Computed values

According to RPBE + transition-state theory with r2SCAN vibrations, orthorhombic titanium monosilicide (space group Pnma) (stoichiometric crystal) (remark: the same calculation in r2SCAN missed its lab check on diffusion in compounds; leaves out a mechanism that could be faster; a lower path may exist) has a log10 of the net-transport (not tracer) diffusivity of whole formula units in cm²/s at 100 °C (along c) of -70.8, a log10 of the net-transport (not tracer) diffusivity of whole formula units in cm²/s at 300 °C (along c) of -45.6 and a log10 of the net-transport (not tracer) diffusivity of whole formula units in cm²/s at 400 °C (along c) of -38.7.